DFT results

DFT-r2SCAN predicts that monoclinic CuTi₂Si₂ [C2/m, monoclinic] has a second-order elastic constant C11 of 249 GPa, a second-order elastic constant C12 of 129 GPa, a second-order elastic constant C13 of 87.5 GPa, a second-order elastic constant C22 of 228 GPa, a second-order elastic constant C23 of 119 GPa and a second-order elastic constant C33 of 277 GPa.

DFT-r2SCAN predicts that rhombohedral MgSnC₂O₆ [R3̄, rhombohedral] has a second-order elastic constant C15 of -10.5 GPa.

DFT-r2SCAN predicts that orthorhombic Bi₂In₉Ba₃ [Immm, orthorhombic] has a second-order elastic constant C11 of 57.4 GPa, a second-order elastic constant C12 of 31.8 GPa, a second-order elastic constant C13 of 29.3 GPa, a second-order elastic constant C22 of 54.5 GPa, a second-order elastic constant C23 of 25.1 GPa and a second-order elastic constant C33 of 56.2 GPa.

DFT-r2SCAN predicts that CoPt3Ge4 [Pm] has a second-order elastic constant C44 of 78.2 GPa, a second-order elastic constant C55 of 95.0 GPa, a second-order elastic constant C66 of 77.4 GPa, a second-order elastic constant C15 of 0.3 GPa, a second-order elastic constant C25 of -7.6 GPa and a second-order elastic constant C35 of -3.1 GPa.

DFT-r2SCAN gives orthorhombic FeMoSc [Imma, orthorhombic] a second-order elastic constant C44 of 63.1 GPa, a second-order elastic constant C55 of 55.0 GPa and a second-order elastic constant C66 of 51.0 GPa.

r²SCAN+rVV10 predicts that Ag2In2SeS3 [C2] has a second-order elastic constant C11 of 77.9 GPa, a second-order elastic constant C12 of 52.7 GPa, a second-order elastic constant C13 of 46.7 GPa, a second-order elastic constant C22 of 66.0 GPa, a second-order elastic constant C23 of 53.2 GPa and a second-order elastic constant C33 of 76.1 GPa.

r²SCAN+U predicts that triclinic MnCu₂O₅ [P1̄, triclinic] has a second-order elastic constant C44 of 35.0 GPa, a second-order elastic constant C55 of 40.2 GPa, a second-order elastic constant C66 of 47.1 GPa, a second-order elastic constant C14 of -3.5 GPa, a second-order elastic constant C15 of 41.3 GPa and a second-order elastic constant C16 of 9.3 GPa.

DFT-r2SCAN gives tetragonal Fe₂Mn₄GeSi [P4̄m2, tetragonal] a second-order elastic constant C11 of 167 GPa, a second-order elastic constant C12 of 129 GPa, a second-order elastic constant C13 of 60.0 GPa, a second-order elastic constant C33 of 196 GPa, a second-order elastic constant C44 of 81.4 GPa and a second-order elastic constant C66 of 150 GPa.

r²SCAN+rVV10 gives K2Ta3Cl9 [C2/m] a second-order elastic constant C11 of 32.9 GPa, a second-order elastic constant C12 of 24.9 GPa, a second-order elastic constant C13 of 10.1 GPa, a second-order elastic constant C22 of 29.1 GPa, a second-order elastic constant C23 of 5.8 GPa and a second-order elastic constant C33 of 39.3 GPa.

DFT-r2SCAN gives cubic Ir₇Ti₄Si₆ [Im3̄m, cubic] a second-order elastic constant C11 of 384 GPa, a second-order elastic constant C12 of 162 GPa and a second-order elastic constant C44 of 106 GPa.

r²SCAN+U gives rhombohedral MnZnBi₂O₆ [R3, rhombohedral] a second-order elastic constant C11 of 220 GPa, a second-order elastic constant C12 of 130 GPa, a second-order elastic constant C13 of 56.6 GPa, a second-order elastic constant C33 of 158 GPa, a second-order elastic constant C44 of 33.4 GPa and a second-order elastic constant C14 of 22.8 GPa.

r²SCAN+U predicts that CaMg2VF8 [Cmmm] has a second-order elastic constant C44 of 23.4 GPa, a second-order elastic constant C55 of 57.3 GPa and a second-order elastic constant C66 of 13.4 GPa.

DFT-r2SCAN gives orthorhombic ZnHo₂BaO₅ [Pnma, orthorhombic] a second-order elastic constant C11 of 256 GPa, a second-order elastic constant C12 of 75.3 GPa, a second-order elastic constant C13 of 104 GPa, a second-order elastic constant C22 of 313 GPa, a second-order elastic constant C23 of 73.2 GPa and a second-order elastic constant C33 of 225 GPa.

DFT-r2SCAN predicts that orthorhombic ZnEu₂BaO₅ [Pnma, orthorhombic] has a second-order elastic constant C44 of 50.0 GPa, a second-order elastic constant C55 of 73.7 GPa and a second-order elastic constant C66 of 32.9 GPa.

DFT-r2SCAN predicts that Zn2(PO4)(OH) [P-1] has a second-order elastic constant C44 of 39.4 GPa, a second-order elastic constant C55 of 35.0 GPa, a second-order elastic constant C66 of 43.3 GPa, a second-order elastic constant C14 of -0.7 GPa, a second-order elastic constant C15 of 19.6 GPa and a second-order elastic constant C16 of 8.2 GPa.

r²SCAN+U gives orthorhombic CoLa₃O₆ [Cmc2₁, orthorhombic] a second-order elastic constant C44 of 41.3 GPa, a second-order elastic constant C55 of 38.0 GPa and a second-order elastic constant C66 of 33.6 GPa.

DFT-r2SCAN predicts that Zr2CuIn [P4/mmm] has a second-order elastic constant C11 of 155 GPa, a second-order elastic constant C12 of 75.4 GPa, a second-order elastic constant C13 of 96.2 GPa, a second-order elastic constant C33 of 155 GPa, a second-order elastic constant C44 of 54.8 GPa and a second-order elastic constant C66 of 46.0 GPa.

DFT-r2SCAN predicts that monoclinic TaBa₂N₃ [C2/c, monoclinic] has a second-order elastic constant C11 of 124 GPa, a second-order elastic constant C12 of 36.8 GPa, a second-order elastic constant C13 of 32.5 GPa, a second-order elastic constant C22 of 122 GPa, a second-order elastic constant C23 of 48.0 GPa and a second-order elastic constant C33 of 126 GPa.

DFT-r2SCAN gives tetragonal Cu₂RuHf₃ [P4/mmm, tetragonal] a second-order elastic constant C11 of 255 GPa, a second-order elastic constant C12 of 118 GPa, a second-order elastic constant C13 of 116 GPa, a second-order elastic constant C33 of 221 GPa, a second-order elastic constant C44 of 62.9 GPa and a second-order elastic constant C66 of 67.7 GPa.

r²SCAN+rVV10 gives monoclinic C₂H₇N₄O₅PZn [P2₁/c, monoclinic] a second-order elastic constant C11 of 51.2 GPa, a second-order elastic constant C12 of 32.3 GPa, a second-order elastic constant C13 of 27.6 GPa, a second-order elastic constant C22 of 71.3 GPa, a second-order elastic constant C23 of 28.2 GPa and a second-order elastic constant C33 of 59.2 GPa.

r²SCAN+U gives VO2(B) [C2/m] a second-order elastic constant C46 of -6.9 GPa.

r²SCAN+U gives monoclinic MoGaCa₂O₆ [P2₁/c, monoclinic] a second-order elastic constant C44 of 111 GPa, a second-order elastic constant C55 of 82.4 GPa, a second-order elastic constant C66 of 83.9 GPa, a second-order elastic constant C15 of -11.1 GPa, a second-order elastic constant C25 of -3.3 GPa and a second-order elastic constant C35 of 2.5 GPa.

r²SCAN+rVV10 gives monoclinic FeNi₂Te₃ [P2₁/m, monoclinic] a second-order elastic constant C11 of 44.8 GPa, a second-order elastic constant C12 of 27.3 GPa, a second-order elastic constant C13 of 26.8 GPa, a second-order elastic constant C22 of 84.5 GPa, a second-order elastic constant C23 of 25.1 GPa and a second-order elastic constant C33 of 84.3 GPa.

DFT-r2SCAN predicts that monoclinic AlOF [P2₁/c, monoclinic] has a second-order elastic constant C44 of 40.2 GPa, a second-order elastic constant C55 of 50.1 GPa, a second-order elastic constant C66 of 115 GPa, a second-order elastic constant C15 of 43.0 GPa, a second-order elastic constant C25 of 38.8 GPa and a second-order elastic constant C35 of 35.1 GPa.

DFT-r2SCAN gives Cu4O(AsO4)2 [P-1] a second-order elastic constant C45 of 1.9 GPa, a second-order elastic constant C46 of -1.5 GPa and a second-order elastic constant C56 of -4.1 GPa.

DFT-r2SCAN predicts that trigonal MgBa₃Ge₂O₈ [P3̄, trigonal] has a second-order elastic constant C15 of 3.5 GPa.

r²SCAN+rVV10 predicts that NbSe2Br2 [P-1] has a second-order elastic constant C11 of 71.0 GPa, a second-order elastic constant C12 of 34.4 GPa, a second-order elastic constant C13 of 7.9 GPa, a second-order elastic constant C22 of 89.1 GPa, a second-order elastic constant C23 of 9.6 GPa and a second-order elastic constant C33 of 28.2 GPa.

r²SCAN+U predicts that monoclinic CeLiO₂ [P2₁/c, monoclinic] has a second-order elastic constant C11 of 208 GPa, a second-order elastic constant C12 of 87.9 GPa, a second-order elastic constant C13 of 47.8 GPa, a second-order elastic constant C22 of 235 GPa, a second-order elastic constant C23 of 80.3 GPa and a second-order elastic constant C33 of 150 GPa.

DFT-r2SCAN predicts that orthorhombic Cu₂Ir₂Ca₃Si₄ [Immm, orthorhombic] has a second-order elastic constant C44 of 53.4 GPa, a second-order elastic constant C55 of 65.7 GPa and a second-order elastic constant C66 of 80.0 GPa.

DFT-r2SCAN gives K2Cu2GeS4 [P2/c] a second-order elastic constant C44 of 27.3 GPa, a second-order elastic constant C55 of 17.2 GPa, a second-order elastic constant C66 of 22.1 GPa, a second-order elastic constant C15 of 5.7 GPa, a second-order elastic constant C25 of -4.8 GPa and a second-order elastic constant C35 of -7.6 GPa.

r²SCAN+U predicts that triclinic V₇Sb₃O₂₄ [P1, triclinic] has a second-order elastic constant C24 of -2.8 GPa, a second-order elastic constant C25 of -0.8 GPa, a second-order elastic constant C26 of 0.1 GPa, a second-order elastic constant C34 of -2.4 GPa, a second-order elastic constant C35 of 0.9 GPa and a second-order elastic constant C36 of 0.2 GPa.

DFT-r2SCAN gives orthorhombic Ni₆Fe₅Ge [Immm, orthorhombic] a second-order elastic constant C11 of 230 GPa, a second-order elastic constant C12 of 162 GPa, a second-order elastic constant C13 of 142 GPa, a second-order elastic constant C22 of 292 GPa, a second-order elastic constant C23 of 158 GPa and a second-order elastic constant C33 of 226 GPa.